Computed values

At the DFT-r2SCAN level, MoSiP (No. 12) shows an enthalpy of formation of -0.4 eV per atom.
At the r2SCAN+rVV10 level, CdPbBi₂ (No. 123) shows an enthalpy of formation of 0.1 eV per atom.
According to DFT-r2SCAN, ThIrTe (No. 44) has an enthalpy of formation of -1.0 eV per atom.
According to DFT-r2SCAN, LiMg₂Ni₂Sb₂ (No. 160) has an enthalpy of formation of -0.4 eV per atom.
According to DFT-r2SCAN, Ta2MoFe (Fm-3m) has an enthalpy of formation of -0.1 eV per atom.
According to DFT-HSE06, MgZnTiO₄ (No. 74) has an enthalpy of formation of -2.6 eV per atom.
At the r2SCAN+rVV10 level, Rb₂Ge₂Se₅ (No. 15) shows an enthalpy of formation of -0.8 eV per atom.
According to DFT-r2SCAN, RhZn₂ (No. 139) has an enthalpy of formation of -0.4 eV per atom.
According to DFT-r2SCAN, BaAg₂O₄ (No. 88) has an enthalpy of formation of -1.1 eV per atom.
At the DFT-r2SCAN level, TiMnAl2 (P4/mmm) shows an enthalpy of formation of -0.4 eV per atom.
According to DFT-r2SCAN, KLi₅Sb₂ (No. 166) has an enthalpy of formation of -0.7 eV per atom.
As measured, BN (P63/mmc) has a formation enthalpy of -254.4 kJ/mol (hexagonal, 298 K). According to r2SCAN+rVV10, h-boron nitride (No. 194) has an enthalpy of formation of -1.4 eV per atom.
According to r2SCAN+D4, SbCl (No. 11) has an enthalpy of formation of -0.6 eV per atom.
According to DFT-r2SCAN, Y₅GaAl₂Si₇ (No. 80) has an enthalpy of formation of -0.6 eV per atom.
According to DFT-r2SCAN, Heusler PrCu₂In has an enthalpy of formation of -0.3 eV per atom.
According to DFT-r2SCAN, KAuS₂ (No. 127) has an enthalpy of formation of -0.7 eV per atom.